Calculated properties

## COOH adsorbed on Mo(110) precovered with 1.8 CH2CHCHCH2 per nm², 1.12 nm² cell
optB88-vdW//rev-vdW-DF2 results
remark: the same calculation in rev-vdW-DF2 missed its lab check on clean surfaces; the layer has a lower arrangement that the search missed
ΔE$_{form}$ with H$_2$O, CH$_4$ and H$_2$ gases as the energy reference: 0.39 eV
ΔE$_{ads}$ relative to the clean surface (positive = weaker adsorption): -0.12 eV

## α-aluminium oxide (R$\bar{3}$c, No. 167), Zn-Zr pair (Zn$_\text{Al}$–Zr$_\text{Al}$), charge +1, spin 1/2, about C1 symmetry, nucleus: Al with 6 O at 1.82 to 2.00 Å, 1.86 Å from the atom with the most spin
DFT-HSE06 results
remark: the isotropic part lacks core polarization
isotropic ²⁷Al HFCC: -26.7 MHz
²⁷Al dipolar hyperfine coupling b (A$_∥$ = a$_{iso}$ + 2b): 1.13 MHz

## amorphous Ga-Zn oxide (Ga:Zn = 1:1), Zn atom (bonded to 4 O; 3.88 Å from the defect) at an O vacancy (charge +2; the missing O was bonded to 2 Ga and 1 Zn; nearest metals Ga at 2.0 Å, Ga at 2.4 Å, Zn at 2.7 Å, Ga at 3.5 Å and Ga at 3.7 Å)
LAK on r²SCAN geometries results
remark: such values missed their lab check; a learned potential made the glass
⁶⁷Zn C_Q: 28.4 MHz

## cubic boron phosphide (F$\bar{4}$3m, No. 216), C solute atom at an B lattice site, coherent TB on (111),, rotational twin, q = +1, referenced to the corresponding bulk site on the polar fault's low-energy side
HSE06 on r²SCAN geometries (VASP) results
remark: not checked against measurements; uncertain by about 0.005 eV from the potential step across the fault
site energy at 1.0 Å from the fault center toward the anion face (hexagonal stacking): 0.045 eV
site energy ΔE in a cubic stacking environment, 1.6 Å from the centre of the planar defect towards the cation-terminated face: 0.078 eV
E$_{site}$ (cubic stacking, 3.6 Å from the fault midplane toward the anion face): 0.012 eV

## c-indium sesquioxide, N-Ti pair (N$_\text{O}$–Ti$_\text{In}$), charge +1, spin 1/2, on the In site with 6 O at a mean 2.19 Å, about C1 symmetry, nucleus: O with 4 In at 2.14 to 2.23 Å, 2.87 Å from the atom with the most spin
DFT-HSE06 results
remark: this charge is never the stable one
p contribution to the site's PAW-sphere spin magnetisation: 0.024 electrons

## aqueous conversion of [Si(C3H2O4)2(OH)2]²⁻ (octahedral, singlet, ligand bound by 4 carboxyl O) to [Si(C3H2O4)2(OH)2]²⁻ (trigonal bipyramidal, singlet, ligand bound by 3 carboxyl O), ligand, in any protonation state: malonate
r²SCAN-D4/SMD//B3LYP-D4 with no outer waters results
remark: not checked against measurements
Gibbs energy change under standard-state conditions at 25 °C: 4.6 kJ mol⁻¹

## beta-Ga2O3 (C2/m), Al on Ga's site next to Li on Ga's site, charge -1, spin 1/2, on the Ga site with 4 O at a mean 1.84 Å and the Ga site with 6 O at a mean 2.00 Å, about C1 symmetry, nucleus: Al with 6 O at 1.78 to 2.05 Å, part of the defect, 4.31 Å from the atom with the most spin
DD-PBE0 on HSE06 geometries results
remark: the isotropic part lacks core polarization
isotropic ²⁷Al HFCC: -0.57 MHz
²⁷Al dipolar hyperfine coupling b (A$_∥$ = a$_{iso}$ + 2b): 0.25 MHz

## amorphous InGaZnO4 (cooled at 3 K/ps), O atom (neighbours Zn at 1.96 Å (which has 5 O), Zn at 1.99 Å (4 O), Zn at 2.00 Å (4 O), In at 2.21 Å (6 O)), defect-free, quenched sample 6
HSE06 ΔSCF on r²SCAN geometries results
remark: not checked against measurements; a learned potential made the glass
O 1s BE shift vs. mean O BE of the defect-free film: -0.38 eV

## Mo at the coincidence interface of Ru(0001) with β-Si$_3$N$_4$(0001), one impurity atom per 1.58 nm², near-coincidence match of 25:3 surface cells, in-plane rotation 30°, misfit accommodated by straining Si$_3$N$_4$ 2.6% and 2.6%
RPBE results
remark: the same calculation in r2SCAN missed its lab check; an idealized interface, with no sites tried inside the Si3N4; the fracture surfaces are metastable; includes a transfer of charge that parted faces wouldn't have
ΔW$_{sep}$ per solute atom (Rice-Wang), solute on the Si$_3$N$_4$ fracture surface, negative for embrittlement: 1.96 eV

## gallium(III) nitride, As-Fe pair (As$_\text{N}$–Fe$_\text{Ga}$), charge -1, spin 2, about C1 symmetry, nucleus: Fe with 3 N at 1.98 to 2.08 Å and 1 As at 2.31 Å, part of the defect and with the most spin
PBEsol on HSE06 geometries results
remark: transition-metal guests' couplings missed their lab check; the orbital term is left out, and may be large
⁵⁷Fe isotropic HFC constant: -8.17 MHz
anisotropic ⁵⁷Fe hyperfine coupling constant b (A∥ = a + 2b): 4.88 MHz

## Au(100) surface carrying 8.9 adsorbed iodine atoms per nm², with no termination before adsorption, reaction HI(g) → I(surface) + 1/2 H2(g), periodic surface cell, 1.34 nm² in area
r²SCAN+rVV10 results
remark: this method missed its lab check; a rebuilt layer, which a real surface needn't reach
average ΔE of reaction over the coverage range from zero to the present coverage: -0.94 eV

## gallium(III) phosphide, O-Zn pair (O$_\text{P}$–Zn$_\text{Ga}$), charge 0, atom: O with 3 Ga at 2.01 Å, part of the defect
r²SCAN ΔSCF results
remark: such values missed their lab check; one k-point can split like atoms by about 0.3 eV
O 1s core-level shift with respect to O_P in the +1 charge state: -0.25 eV
initial-state O 1s binding-energy shift with respect to the O_P defect with charge +1: -0.33 eV
final-state contribution to the O 1s core-level shift relative to O on the P site in charge state +1: 0.08 eV

## 3C-SiC (F-43m), Cl on C's site, charge +2, 1 unpaired electron
r²SCAN + T-matrix results
remark: not checked against measurements; the defect's scattering is probably a little low; a charged defect's resonance can depend on the cell's size; leaves out scattering by the defect's spin or reorientation
lowest-lying phonon scattering resonance frequency, phase-shift derived, sharp or broad: 6.1 THz

## Ta2AlC (P63/mmc), Bi on C's site
RPBE on r²SCAN geometries results
remark: not checked against measurements
defect formation energy of dissolved Bi, carbon chemical potential from diamond, Bi from its bulk: 10.82 eV

## InSb:S (F-43m, N_S = 4.5×10²⁰ cm⁻³, 3.12% of Sb sites), neutral dopant repeated periodically, cell clamped at the dopant-free r2SCAN+rVV10 lattice, SO coupling ignored
TASK on r²SCAN geometries results
remark: not checked against measurements; the Fermi level is uncertain; the sampled k-points may miss some valleys
Fermi level position with respect to the conduction band edge (E$_F$ − E$_c$): 1.076 eV

## adsorbate-free Ru(0001), band of the symmetric C-H stretch of CH3 bonded to N (4 modes per cell) at the reacting site after the step Ti(NMe2)4 → Ti(NMe2)3* + NMe2*, computational cell 1.0 nm² in area
rev-vdW-DF2 results
remark: the product may have lower forms
mean bond length ⟨r⟩ of the stretching bonds: 1.113 angstrom

## hydroxylated monoclinic ZrO2(-111), with 4.5 bridging OH per nm², C atom (in C4H10O3P; bonded to 2 H and 2 C; one of 2 alike) of reacted BuPO3H2 (split into C4H10O3P (on Zr) and H (on O)), coverage 0.75 per nm²
HSE06 ΔSCF on r²SCAN+rVV10 geometries results
remark: not checked against measurements; other products may be lower
core-level C 1s binding-energy shift (relative to C bonded to 2 H and 2 C in gaseous BuPO3H2, a mean over 2 such atoms): -0.81 eV

## CHCHO* dissociation to CHCO* + H* at the (100) surface of iridium
harmonic transition-state theory on r²SCAN+rVV10//rev-vdW-DF2 results
remark: the same calculation in rev-vdW-DF2 missed its lab check on barriers; the saddle has no imaginary mode on a rigid slab; the saddle is mainly another motion than the bond's breaking
log10 of the forward rate coefficient in s⁻¹ at 200 °C: 6.3
log10 of the forward rate coefficient in s⁻¹ at 300 °C: 7.5
log10 of the forward rate coefficient in s⁻¹ at 400 °C: 8.3
log10 of the reverse rate constant in s⁻¹ at 300 °C, per site at unit coverages: 4.0

## the gas-phase dissociation Nb(NtBu)Cl → NbCl + NtBu
CCSD(T)//ωB97X-D3(BJ) results
remark: not checked against measurements; a large triples correction
bond dissociation energy at 0 K: 5.76 eV

## a Si dangling bond (backed by two C and one N) with added F near the interface of nitrided SiO2 on 4H-SiC(11-20), 0.7 Å into the 4H-SiC from interface 2
DFT-r2SCAN results
remark: one site in one model; shallow levels aren't counted; a lower structure may be missing
lowest-energy charge state throughout the 4H-SiC gap: 0.00 e

## amorphous ternary oxide containing indium and gallium in a mole ratio of 1 to 5, O atom (bonded to 2 In and 1 Ga at 1.86 to 2.26 Å), pristine, quenched model 3
DFT-r2SCAN results
remark: such values missed their lab check; a learned potential made the glass
C_Q(¹⁷O): 3.95 MHz
asymmetry parameter of the nuclear quadrupole interaction: 0.79

## bulk CdF2 (Fm-3m), etch reaction CdF2(s) + HI(g) → CdFI(g) + HF(g)
HSE06-D3(BJ)//r²SCAN+rVV10 results
remark: only r2SCAN+rVV10 has a lab check's verdict
overall reaction energy, normalised to the number of atoms removed: 1.54 eV

## bare NiAl(110), ordered monolayer of the amine C6H7N (R-NH2 → RNH2*, R = phenyl), 4.33 molecules per nm², 2 per cell
r²SCAN+rVV10 on rev-vdW-DF2 geometries results
remark: not checked against measurements
reaction energy per molecule relative to the uncoated surface and gas-phase molecules (negative = favorable): -0.96 eV
work function of the bare surface: 4.86 eV

## cuprite dicopper oxide, interstitial Mn (Mn$_\text{i}$)
DFT-r2SCAN results
remark: the guest may have taken a host atom's site
closest manganese–oxygen distance, charge state +1: 1.90 angstrom